## Ga4Cu3PtY2 (P-4m2, #115)
r2SCAN results
distance between the nearest copper and gallium atoms: 2.36 angstrom
distance between the nearest platinum and gallium atoms: 2.48 angstrom
distance between the nearest yttrium and copper atoms: 3.13 angstrom

## Rh2SrH7 (Cmmm, #65)
r2SCAN results
bare plasma frequency ωpl: 4.65 eV
vF,rms: 9.88 ×10⁵ m/s
ρ0λ product: 22.8 ×10⁻¹⁶ Ω m²
ωp,min: 1.00 eV
highest plasma frequency ωp in any direction: 7.84 eV
ρ0λ along the best axis: 8.24 ×10⁻¹⁶ Ω m²